Within r2SCAN+rVV10, NiCs2Cl5(1 0 0) [I4mm] (7.2 Å thin film) (remark: doubtful: it includes the strain energy of another functional's geometry) is found to have a surface energy of 0.19 J/m².
Within HSE, Al4In10SiSb13 [P1] is found to have a calculated widest gap near the Fermi level of 0.730 eV and a calculated gap between filled and empty levels of 0.000 eV.
A cadmium dopant on an aluminum site (CdAl) in B2 AlPd [Pm-3m] (1 out of 16) was studied in r²SCAN, where its lattice constant a equals 3.065 Å, its mean distance from the doped site to its 8 nearest neighbours equals 2.760 Å and its change in volume per atom equals 1.301 %.
Ir8V [I4/mmm] was studied in GGA-PBEsol, where its calculated band gap equals 0.00 eV.
RbPS3(1 1 0) [Immm] (5.4 Å thin film) was studied in HSE, where its mean distance to the nearest neighbour equals 2.302 Å, its distance between the film's outermost nuclei equals 2.579 Å and its shortest distance between two atoms equals 1.973 Å.
Ga3In4BP8 [P2] was studied in HSE, where its calculated widest gap near the Fermi level equals 1.593 eV and its calculated gap between filled and empty levels equals 1.593 eV.
The (11-20) surface of dichromium carbide (Cr2C) [R-3m] (4.1 Å thin film) was studied in HSE03, where its work function equals 4.01 eV.
Within GGA-PBEsol, an aluminum dopant on a platinum site (AlPt) in L12 Pt3Cr (1 out of 24) is found to have a density of states within about 0.4 eV of the Fermi level of 0.945 states/eV per atom, a spin polarisation near the Fermi level of 67.25 % and a largest spin moment on one atom of 2.845 μB.
Within r²SCAN, CuLa2LiO2S2 [P-4m2] is found to have a calculated widest gap near the Fermi level of 2.692 eV and a calculated gap between filled and empty levels of 2.692 eV.
Within vdW-DF3-opt2, NiHf3Ge2(1 0 0) [Pnma] (10.6 Å thin film) (remark: doubtful: it includes the strain energy of another functional's geometry) is found to have a surface energy of 2.03 J/m².
Within optB88-vdW, a neutral missing nitrogen atom (VN) (site 4 of 5) in Zr3Hf3CN5 [Pmm2] (supercell of 24 atoms) is found to have a density of states within about 0.4 eV of the Fermi level of 0.317 states/eV per atom.
Cd3Ag2Au4 [C2/m] was studied in DFT-LDA, where its density of states within about 0.4 eV of the Fermi level equals 0.320 states/eV per atom.
Within DFT-LDA, CsICl6(11-20) [R-3m] (10.0 Å thin film) is found to have an electron affinity of 5.73 eV.
S substituting for O in RuO2 [Pa-3] (1 in 32) was studied in AM05, where its density of states within about 0.4 eV of the Fermi level equals 0.569 states/eV per atom.
Within r²SCAN, Bi2NiO6 [P42/mnm] is found to have a density of states within about 0.4 eV of the Fermi level of 0.337 states/eV per atom and a spin polarisation near the Fermi level of -8.14 %.
Within GGA-PBEsol, neutral antisite cobalt on the ruthenium sublattice (CoRu) (site 2 of 2) in Al6CoRh2Ru3 [Immm] (24-site supercell, all Δμ = 0 relative to the elemental phases) is found to have a formation energy of 0.14 eV.
Within GGA-PBEsol, SnVS4(1 1 0) [Imma] (9.8 Å thin film) is found to have a surface energy of 0.23 J/m².
A (110) film of Sc3GaO (about 13 Å thick (on the ordered crystal's own axes), with Bi for the outermost Sc) was studied in BEEF-vdW, where its work function equals 4.24 eV.
Within PET-MAD-S 1.6 (machine-learned potential), a silver dopant on an iridium site (AgIr) (4-fold site) in Ir5TiMg2B2 [P4/mbm] (1 out of 20) is found to have a substitution energy of 2.29 eV.
A hafnium dopant on a zirconium site (HfZr) (site 2 of 3) in Zr3S2Te4 [P3m1] (1 out of 12) was studied in r2SCAN+D3(BJ)-ATM, where its substitution energy equals 0.23 eV.
A silver dopant on a silicon site (AgSi) in dinickel orthosilicate spinel (1 out of 4) was studied in HSE (remark: doubtful: it includes the strain energy of another functional's geometry), where its substitution energy equals 11.50 eV.
A neutral missing zirconium atom (VZr) (next to 12 Co and 4 Zr) in NiCo8Zr3 [Cm] (supercell of 36 atoms) was studied in PBEsol+DMFT, where its largest lasting moment of a d shell in the paramagnet equals 0.562 μB and its largest instantaneous moment of a d shell equals 1.530 μB.
Within MS-B86bl, Nb4Ti3Ta2 [Fmmm] (remark: doubtful: it includes the strain energy of another functional's geometry) is found to have an energy of mixing from Ta5Nb4 and Ti5Nb4 in the Fmmm structure of 24.47 meV/atom.
A (110) film of AlPt2Mn (thickness of about 12 Å, with substitution of the outermost Al by In) was studied in GGA-PBEsol, where its work function equals 4.48 eV.
Sc6P3As2Sb [C2/m] was studied in vdW-DF2, where its density of states within about 0.4 eV of the Fermi level equals 0.166 states/eV per atom.
Within PET-OMat-S (machine-learned potential), a neutral missing phosphorus atom (VP) in Ga2PAs [P21/m] (32-site supercell, all Δμ = 0 relative to the elemental phases) is found to have a formation energy of 2.11 eV.
Within r2SCAN+D3(BJ), a titanium dopant on a lanthanum site (TiLa) in lanthanum zirconium oxide (La2Zr2O7) [Fd-3m] (1 out of 8) is found to have a net spin moment of the cell of 1 μB and a largest spin moment on one atom of 0.687 μB.
A neutral missing indium atom (VIn) (site 1 of 6) in In6NP3As2 [Cm] (supercell of 36 atoms) was studied in r²SCAN, where its calculated gap between filled and empty levels equals 0.000 eV.
Within HSE, ScNaCs2H6(1 1 0) [Fm-3m] (12.5 Å thin film) is found to have a calculated band gap of 3.92 eV.
Within HSE12s, the (100) surface of TaIr5 [Cmmm] (3.9 Å film) is found to have a density of states within about 0.2 eV of the Fermi level of 0.951 states/eV per atom.
A neutral missing carbon atom (VC) (site 1 of 2) in Hf5C3Sn2 [P-1] (supercell of 30 atoms) was studied in WC, where its density of states within about 0.4 eV of the Fermi level equals 0.360 states/eV per atom.
Within SG4, Sn4Ir4Ca3(0 0 1) [I-43m] (8.0 Å thin film) (remark: doubtful: it includes the strain energy of another functional's geometry) is found to have a surface energy of 1.46 J/m².